Calculated properties

[PBEsol] Y5Ge2O12 (space group C2/m), Se_O center (site 3 of 4), 1 in 24: DOS near EF (about ±0.4 eV) = 0.000 states/eV per atom